Computed values

| Crystal | Space group | Functional | Calculated widest gap near the Fermi level [eV] | Calculated gap between filled and empty levels [eV] |
|---|---|---|---|---|
| NbTiLaO6 | C2, monoclinic | HSEsol | 4.964 | 4.964 |